Crystal	Symmetry	Functional	Remark	Highest polar LO phonon frequency [cm-1]
podlesnoite (BaCa2(CO3)2F2)	-	r2SCAN	-	1567
SrNiPdO4 (strontium nickel palladium oxide)	No. 74	r2SCAN+U and HSE06	-	678
La3ZnAlS7 (lanthanum zinc aluminum sulfide)	No. 173	r2SCAN	-	486
zinc succinate (ZnH4C4O4)	No. 5	r2SCAN	-	3106
Nd2OSeF2	No. 176	r2SCAN	-	511
Rb3FeS3 (rubidium iron sulfide)	No. 14	r2SCAN+rVV10 and HSE06	-	377
silver bismuth tungstate (AgBiW2O8)	No. 82	r2SCAN	-	874
In2Ti2O7 (indium titanium oxide)	No. 12	r2SCAN	-	979
lanthanum yttrium sulfide (LaYS3)	No. 62	r2SCAN and r2SCAN+rVV10	-	367
BaAg2GeS4	No. 121	r2SCAN	has imaginary modes	409
RhSi3P3	P21	r2SCAN	-	523
Al3BC3	P63/mmc	r2SCAN	-	1658